Simulation summary

Experimentally, Ba0.5Sr0.5TiO3 (alloy, Pm-3m) has an optical gap of 3.96 eV (film). GLLB-SC predicts that SrBaTi2O6 in P4/mmm has a theoretical electronic band gap of 3.73 eV.
DFT-PBEsol gives InCuO in Aem2 a distance from In to its farthest first-shell neighbor of 2.564 Å.
DFT-PBEsol gives PdPt5GeSi5 in Pmm2 a mean atomic volume of 14.5 A^3/atom.
DFT (LDA) predicts that RbKRe4As4 in C2/m (+1.5% biaxial strain in the (010) plane) has a lattice parameter a of 15.32 Å, a b-axis length of 3.908 Å, a c-axis length of 7.398 Å, a crystallographic density Dx of 8.966 g cm⁻³, a mean NN distance of 2.670 Å and a shortest Re nearest-neighbour distance of 2.481 Å.
DFT (r2SCAN) predicts that antifluorite Be2C has a mh* (harmonic average over directions) of 0.298 m0.
vdW-DF-C09 predicts that Zr3Si3N8 in R3 ((0001) biaxial strain, ε = -1.2%) has a theoretical lowest direct band-gap energy E_dir of 2.447 eV.
PBE+D3(BJ) predicts that Ba4Zn2AsPBi2 in Cm has a theoretical lowest direct band-gap energy E_dir of 0.346 eV.
DFT-PBEsol predicts that FePtNi in P3m1 has a magnetic moment per atom of 1.24 μB/atom.
DFT-PBEsol predicts that Ga2PAs in P3m1 ((0001) biaxial strain, ε = +0.8%) has an E(ε) − E(0) of 1.360 meV per atom and a half-trace of the in-plane stress tensor (compression negative) of 1.418 GPa.
DFT (r2SCAN) gives Pb2HfNbO6 in P4/mmm a mean atomic volume of 13.8 A^3/atom.
rev-vdW-DF2 predicts that HgSn2ZnO4 in Imm2 (P = 3 GPa) has a mean atomic volume of 15.6 A^3/atom.
HSE06@PBE predicts that MgSn5O6 in Pm (P = 2.5 GPa) has a theoretical electronic band gap of 1.26 eV.